the Ta2Cr(001) surface (space group I4/mmm) (4.8 Å thick) was studied in GGA-PBEsol, where its electronic density of states near the Fermi level (within about 0.2 eV) equals 0.880 states/eV per atom.
Within GGA-PBEsol, AuSn5Sb4 (space group I4/mmm) (remark: without LO-TO splitting) is found to have a highest phonon wavenumber at q = 0 (without LO–TO splitting) of 135 cm-1.
Within BEEF-vdW, the PdIn2(010) surface (space group Fddd) (4.9 Å thick) is found to have an electronic density of states near the Fermi level (within about 0.2 eV) of 0.608 states/eV per atom.
Within HSE, a Zn-for-Cd substitution (Zn_Cd) (site 1 of 4) in Cd6S5Se (space group R3) (sublattice concentration 1/12) (remark: doubtful: it includes the strain energy of another functional's geometry) is found to have a substitution energy of -0.27 eV.
Within GGA-PBEsol, Cr2Ti3Hf2N7 (space group R3m) is found to have a ΔEf of -1.49 eV/atom.
monoclinic BaIrO3 (space group C2/m) was studied in HISS, where its max. atomic spin moment ms equals 0.706 μB.
Mg5Zn3 (space group P63/mcm) was studied in LDA, where its electronic density of states near the Fermi level (within about 0.4 eV) equals 0.356 states/eV per atom.
K2NaGaH6 (space group Fm-3m) was studied in PBEsol+D3(BJ) (remark: doubtful: the cell and its end members may not have kept one structure), where its E_mix (ref. K3GaH6 and Na3GaH6, both Fm-3m) equals -85.15 meV per atom.
Si2CSn (space group Fmm2) was studied in vdW-DF2 (remark: doubtful: it includes the strain energy of another functional's geometry), where its ΔEf equals 0.45 eV/atom.
Ca2PtGe3 (space group P6/mmm) was studied in EV93, where its electronic density of states near the Fermi level (within about 0.4 eV) equals 0.259 states/eV per atom.
Fr2Sb2As (space group Fmmm) was studied in r²SCAN, where its ΔEf equals -0.47 eV/atom.
the Ir5Rh4(001) surface (space group I4/mmm) (7.6 Å thick) was studied in vdW-DF, where its E_vac − EF equals 5.18 eV.